Simulation summary

- TaKI₃Cl₃ [R3m]: r2SCAN+rVV10 shifted to the HSE06 gap refractive index at long wavelengths 2.13, electronic permittivity 4.54, refractive index at 589 nm 2.67, birefringence at long wavelengths 0.109, birefringence at 589 nm 0.493, onset of direct absorption at 1 per μm 1.96 eV